DFT results

## amorphous HfO₂ surface with an OH density of 6.7 nm⁻², reaction O-H* + O-Hf(NEtMe)3* → (O)2Hf(NEtMe)2* + HNEtMe (later ligand exchange; following O-H* + Hf(NEtMe)4 → O-Hf(NEtMe)3* + HNEtMe; the grafted Hf is bonded to two O and one OH of the surface), surface supercell of 1.19 nm²
transition-state theory on rev-vdW-DF2//r2SCAN+rVV10 results
remark: r2SCAN+rVV10 missed its lab check on barriers; one patch of a glass that a learned potential made; the products lie above the transition state
common logarithm of the rate constant in s⁻¹ for going from the path's initial state over the barrier at 100 °C: 10.8
common logarithm of the rate constant in s⁻¹ for going from the path's initial state over the barrier at 200 °C: 11.1
common logarithm of the rate constant in s⁻¹ for going from the path's initial state over the barrier at 300 °C: 11.3
common logarithm of the rate constant in s⁻¹ for going from the path's initial state over the barrier at 400 °C: 11.4

## undercoordinated Si atom with three O neighbours near the interface in model 2 of SiO₂ on Si(001), 2.6 Å into the amorphous SiO2 from interface 1, total charge 0, reaction: Si• + NH3 → Si-NH2 + H
DFT (r2SCAN) results
remark: one path at one site in one model; the released atom ends up bonded, not free; an end point may not be fully relaxed; not checked against measurements
initial-state energy on the reaction path, measured from the bare neutral dangling bond and isolated NH₃: 0.29 eV

## isolated Cu atom on Ir(111) precovered with 1/4 monolayer of S
transition-state theory on RPBE with r2SCAN+rVV10's prefactor results
remark: not checked against measurements; the added element's arrangement is assumed
adatom hop rate per path along the easy diffusion direction at 25 °C: 4.5e+07 s⁻¹
adatom hop rate per path along the easy diffusion direction at 100 °C: 3.6e+08 s⁻¹
adatom hop rate per path along the easy diffusion direction at 250 °C: 4e+09 s⁻¹
adatom hop rate per path along the easy diffusion direction at 400 °C: 1.5e+10 s⁻¹

## α-quartz silica (P3₂21), H–Zr complex (Hᵢ–Zr_{Si}), charge 0, spin 1/2, about C1 symmetry, nucleus: O with 2 Si at 1.61 to 1.62 Å, 3.36 Å from the atom with the most spin
hybrid DFT (HSE06) results
remark: this charge is never the stable one
N_p↑ − N_p↓ in the atom's PAW sphere: 0.005 electrons

## amorphous In-Ga-Zn-O (In:Ga:Zn = 2:1:1), O atom (bonded to 3 In; 2.78 Å from the defect) at an O vacancy (charge 0; the missing O was bonded to 3 In and 1 Zn; nearest metals Zn at 1.7 Å, In at 2.1 Å, In at 2.1 Å, In at 2.6 Å and In at 3.5 Å)
HSE06 on r2SCAN geometries results
remark: such values missed their lab check; a learned potential made the glass
oxygen-17 quadrupolar coupling C_Q: 6.43 MHz

## indium phosphide (InP) (F4̄3m), tensile axis ∥ [221], all other σ_ij = 0
DFT (r2SCAN) results
shortest In–P bond length at peak stress among bonds present in the unstrained crystal: 2.55 angstrom
max. In-P interatomic distance at max. stress (zero-strain neighbor list): 2.90 angstrom

## 3R-molybdenum disulfide (R3m), F substituting for S (FS), lattice site of multiplicity 3 and Wyckoff letter a, bonded to 3 Mo, bond lengths averaging 2.40 Å
r2SCAN+rVV10 with HSE06 band edges results
remark: this method missed its lab check
max. stable charge state q: 1 e

## decomposition CH₂CH* → C₂H₂* + H* over Si-terminated IrSi(011), indexed with b < a < c
r2SCAN+rVV10//rev-vdW-DF2 results
remark: the same calculation in rev-vdW-DF2 missed its lab check
activation energy (E_a) relative to the adsorbed reactant state: 1.01 eV

## polar orthorhombic (Pca21) HfO2 with Gd on 12.5% of the cation sites, Si on 6.25% of the cation sites and compensating vacancies on 3.12% of the O sites, stress-free, one quasi-random Hf26Gd4Si2O62 cell, single domain, axis 1 the long one and 3 along the polarization as counted from fluorite
DFT-PBEsol results
remark: not checked against measurements; the polar phase is strongly distorted
piezoelectric strain coefficient d31: -119.0 pm/V
piezoelectric strain coefficient d32: -29.1 pm/V
piezoelectric strain coefficient d15: 6.8 pm/V
piezoelectric strain coefficient d24: -21.0 pm/V

## zinc-blende GeSi (F4̄3m), Nb substituting for Ge (NbGe), ordered model, q = -1, spin moment 2 μ_B
DFT (r2SCAN) results
Nb off-site displacement Δr: 0.00 angstrom

## gas-phase dipolar dissociation e⁻ + InH₃(AsH₃) → InH₃⁻ + AsH₃⁺ + e⁻
r2SCAN-D4//ωB97X-D3(BJ) results
remark: not checked against measurements
thermochemical onset at 0 K: 9.39 eV

## Sc in place of Al paired with a vacancy of N at the 180° domain wall on (21-30) in wurtzite AlN, an IDB* with a kink every 2½ cells, whose step moves those kinks, charge +1, defect at (0.333, 0.667, 0) and (-0.333, 0.333, 0) of the non-polar parent's cell, one defect per 82 Å² of wall
r2SCAN+rVV10 results
d_min(Sc) at the lowest-energy domain-wall site: 2.00 angstrom
Sc Bader charge at the energetically favored wall site: 1.80 e
distance from Sc to its nearest bonded neighbour in the preferred domain: 2.01 angstrom
net atomic charge of Sc from Bader analysis, preferred domain: 1.80 e

## Si (001) (2×1 phase, H-capped elsewhere), band of the Ge-Cl stretch of Cl bonded to Ge (one mode per cell) at the reacting site after the step SiH3Cl(g) → SiH3* + Cl* (at the two atoms of one dimer (bare Ge and bare Ge)), simulation cell of 2.4 nm²
rev-vdW-DF2 results
remark: not checked against measurements; the product may have lower forms
IR intensity per cell with the field normal to the surface: 11 km/mol

## 4H-silicon carbide, Te substituting for C (TeC), 4H phase, k-type C position, uncharged, defect conc. 1E20/cm3, directional avg.
r2SCAN + T-matrix and Boltzmann transport results
remark: this method missed its lab check
200 K lattice thermal conductivity: 200 W/m-K
400 K lattice thermal conductivity: 107 W/m-K
600 K lattice thermal conductivity: 77.5 W/m-K

## La2TeI2 (R-3m), r2SCAN structure
LAK + Boltzmann transport with a constant mean free path results
remark: not checked against measurements; without dispersion, so weakly bound layers or chains may lie too far apart
transverse orbital magnetoresistance Δρ/ρ at Bλ = 100 T nm (averaged over three axes): 2.6 %
transverse orbital magnetoresistance Δρ/ρ at Bλ = 1000 T nm (averaged over three axes): 91 %
longitudinal orbital magnetoresistance Δρ/ρ at Bℓ = 100 T nm, averaged over three axes: 4.1 %
longitudinal orbital magnetoresistance Δρ/ρ at Bℓ = 1000 T nm, averaged over three axes: 110 %

## amorphous InGaZnO4, Ga atom (bonded to 4 O at 1.83 to 1.87 Å), defect-free, quenched sample 1
HSE06 on r2SCAN geometries results
remark: such values missed their lab check; a learned potential made the glass
⁷¹Ga NMR quadrupolar coupling parameter C_Q: -7.5 MHz